DFT results

underdense amorphous InGaZnO4 of density 5.53 g/cm³, O atom (bonded to 2 Ga and 1 Zn at 1.86 to 1.95 Å), defect-free, quenched sample 6 by HSE06 on r2SCAN geometries (remark: such values missed their lab check; a learned potential made the glass) => nuclear quadrupole coupling constant C_Q of ¹⁷O 4.84 MHz